## KAsS3 [#4]
hybrid DFT (HSE06) results
theoretical widest gap near the Fermi level: 2.734 eV
theoretical gap between filled and empty levels: 2.734 eV

## platinum nickel silicide (PtNi2Si3) [#160], (11-20) face, 7.4 Å slab
hybrid DFT (HSE06) results
remark: doubtful: the cells may differ in a second way, such as a distortion that only some of them made, so their differences needn't come from the stated change
work function: 4.90 eV

## alpha-V2O5 [Pmmn], (100) surface, 5.3 Å film
HSEsol results
ionization potential: 9.45 eV

## copper indium oxide (Cu6InO8) [#225]
DFT (r2SCAN) results
formation energy: -0.89 eV per atom

## vanadium molybdenum fluoride (VMoF6) [#148], (10-10) face, 7.4 Å slab
LDA+U results
largest spin moment on one atom: 2.409 μB

## scandium zirconium aluminum silicide (Sc2ZrAlSi) [#123]
DFT (LDA) results
density of states within about 0.4 eV of the Fermi level: 0.576 states/eV per atom

## TaW6Mo [Cmmm], neutral W vacancy (site 2 of 3), 32-atom cell
DFT (r2SCAN) results
density of states within about 0.4 eV of the Fermi level: 0.447 states/eV per atom

## scandium oxide (Sc5O2) [#15]
DFT-PBEsol results
density of states within about 0.4 eV of the Fermi level: 1.057 states/eV per atom
shear modulus (Hill average): 57.87 GPa
Young's modulus (Hill average): 146.0 GPa
Poisson's ratio (Hill average): 0.262

## Pt2LaB2C(100) slab [#139], 5.8 Å slab
hybrid DFT (HSE06) results
remark: doubtful: it includes the strain energy of another functional's geometry
surface energy: 1.89 J/m²

## In6Al7 intermetallic [#166], (10-11) face, 14.3 Å slab
DFT (r2SCAN) results
work function: 4.11 eV

## GaInAg2SeTe3 [#1]
DFT (r2SCAN) results
bulk modulus: 46 GPa

## Sn3Ge3S4Te2 [#8]
PET-OMat-S (machine-learned potential) results
volume: 26.3 Å³ per atom

## Ba5Mg4Au4 [P-1], Pb substituting for Mg, 1 in 8
rMS-RPBEl results
density of states within about 0.4 eV of the Fermi level: 0.665 states/eV per atom

## AuCu3Sn4 intermetallic [#164], neutral vacancy on the copper sublattice (site 3 of 4), pure-element reservoirs, 48-atom supercell
DFT-PBEsol results
formation energy: 0.36 eV

## copper indium sulfide (CuInS2) [#160], chlorine atom occupying a sulfur lattice site (next to 1 Cu and 3 In), 1 out of 14
MACE-MPA-0 (machine-learned potential) results
substitution energy: 0.57 eV

## cesium scandium mercury fluoride (CsScHgF6) [#149], oxygen atom occupying a fluorine lattice site, doped with 16.7% oxygen
hybrid DFT (HSE06) results
lattice constant c: 6.301 Å

## W4Te3S5 [#6]
HSE06+D3(BJ) results
theoretical band gap: 0.00 eV

## lithium bismuth oxide (Li3BiO4) [#13], fluorine atom occupying an oxygen lattice site (6-fold site), doped with 6.25% fluorine
hybrid DFT (HSE06) results
theoretical widest gap near the Fermi level: 1.662 eV
theoretical gap between filled and empty levels: 0.933 eV
net spin moment of the cell: 0.998 μB
largest spin moment on one atom: 0.254 μB

## WMoPt4 intermetallic [#123]
SCAN+rVV10 results
density of states within about 0.2 eV of the Fermi level: 0.605 states/eV per atom

## calcium silver germanide (Ca4Ag3Ge) [#166]
DFT-PBEsol results
density of states within about 0.4 eV of the Fermi level: 0.435 states/eV per atom

## tungsten iron silicide (W2Fe3Si) [#194]
DFT (r2SCAN) results
net magnetic moment: 1.23 μB per atom

## Sc2CoSiGe [C2/m]
DFT (r2SCAN) results
density: 5.073 g/cm³
mean distance to the nearest neighbour: 2.481 Å
lattice constant a: 9.900 Å
lattice constant b: 3.950 Å
lattice constant c: 9.537 Å
β of the conventional cell: 118.8 °

## Cd2Pb4Se5Te [#164]
hybrid DFT (HSE06) results
volume: 28.0 Å³ per atom

## SrNi4O8 [R-3m]
PET-OMat-S (machine-learned potential) results
remark: doubtful: the cell is unstable against strain in DFT
elastic constant C44: 20.84 GPa
Poisson's ratio (Hill average): 0.283

## Ag2Cu7Al3 intermetallic [#44], (010) face, 5.5 Å slab
DFT-PBEsol results
surface energy: 1.89 J/m²

## cesium lithium chloride (CsLiCl2) [#129], (100) face, 12.1 Å slab
HISS results
theoretical band gap: 6.63 eV

## zirconium titanium gallium carbide (Zr5TiGa2C2) [#38]
r²SCAN+D3(BJ)-ATM results
formation energy: -0.79 eV per atom

## bismuth tin oxide (Bi2SnO5) [#36]
GW (G0W0 from HSE06) results
median energy of the optical transitions: 8.319 eV

## barium silver iodide (BaAgI3) [#12], (001) face, 5.1 Å slab
hybrid DFT (HSE06) results
mean distance to the nearest neighbour: 2.954 Å
distance between the film's outermost nuclei: 4.270 Å
shortest distance between two atoms: 2.854 Å

## strontium ruthenium rhodium oxide (Sr2RuRhO6) [#148], neutral hydrogen interstitial, pure-element reservoirs, 30-atom supercell
DFT-PBEsol results
formation energy: -0.02 eV

## cobalt aluminum silicide (Co2AlSi2) [#164]
r²SCAN+rVV10 results
density of states within about 0.4 eV of the Fermi level: 0.319 states/eV per atom

## Hf4ZnGa intermetallic [#124]
rev-vdW-DF2 results
density of states within about 0.4 eV of the Fermi level: 1.144 states/eV per atom